## Si28B6P4O75 glass (a borophosphosilicate with Si, B and P in the atomic proportions 14:3:2), reaction B-O + H2S → B-SH + H-O of one molecule with one B-O bond, at one 1.37 Å bond of the attacked BO3 unit, selected for low transition-state energy, the leaving O bridging 1 B and 1 Si at an angle of 118°
r2SCAN on r2SCAN+rVV10 geometries results
remark: not checked against measurements; the glass is a bond-switching model
ΔE(free molecule + empty glass → pre-reaction complex): -0.19 eV